The (110) surface of YNi4Si [Cmmm] was studied in r2SCAN (remark: on the YNi side of (110), nearest to Ni), where its barrier to splitting adsorbed N2 in r2SCAN equals 1.46 eV, its transition-state energy for splitting N2 in r2SCAN equals -0.44 eV and its energy of N2's fragments side by side in r2SCAN equals -1.16 eV.

The (001) surface of La2GeSi [P21/m] was studied in r2SCAN (remark: on (001), next to La and Si), where its barrier to splitting adsorbed N2 in r2SCAN equals 0.32 eV, its transition-state energy for splitting N2 in r2SCAN equals -0.72 eV and its energy of N2's fragments side by side in r2SCAN equals -2.85 eV.

The (11-20) surface of Hf2Ru5OsAl4 [P-3m1] was studied in r2SCAN (remark: on (11−20), next to Hf, Os and Ru), where its barrier to splitting adsorbed N2 in r2SCAN equals 0.80 eV and its transition-state energy for splitting N2 in r2SCAN equals -0.43 eV.

The (10-10) surface of Ra3H [P6322] was studied in r2SCAN (remark: on the Ra2H side of (10−10), next to Ra), where its barrier to splitting adsorbed N2 in r2SCAN equals 1.64 eV and its energy of N2's fragments side by side in r2SCAN equals -2.05 eV.

Within r2SCAN, a (11-1)-oriented surface of intermetallic Lu2Ru2Sn [C2/c] (remark: on (11−1), next to Lu and Ru) is found to have a barrier to splitting adsorbed N2 in r2SCAN of 0.96 eV and an energy of N2's fragments side by side in r2SCAN of -1.49 eV.